HSE06 predicts that a (110) film of Rb<sub>2</sub>TeO<sub>2</sub>F<sub>4</sub> (~10 Å thick ({10-10} of the parent hexagonal lattice)) has a calculated min. direct gap of 5.024 eV.
HSEsol gives monoclinic Tl<sub>2</sub>HgBr<sub>4</sub> (110) (C2/m, No. 12) (8.4 Å thick) a calculated min. direct gap of 3.802 eV.